Calculated properties

β-Si$_{3}$N$_{4}$(0001) with OH and NH coverages of 6.0 and 6.0 nm⁻², band of the Si-O stretch of OH bonded to Si (the higher in wavenumber of 2 such; one mode per cell), slab model with a cell area of 1.5 nm² / PBEsol (remark: not checked against measurements) / out-of-plane IR intensity per cell 260 km/mol
stibnite antimony trisulfide, Sr$_{\mathrm{Sb}}$, at the 4c position, 6 × S at ⟨d⟩ = 2.84 Å / DD-RSH-CAM / minimum Sr–S interatomic distance in charge state +1 2.91 Å / Δr(Sr) from the lattice site, q = +1 0.75 Å / minimum Sr–S interatomic distance in charge state -1 2.96 Å / Δr(Sr) from the lattice site, q = -1 0.52 Å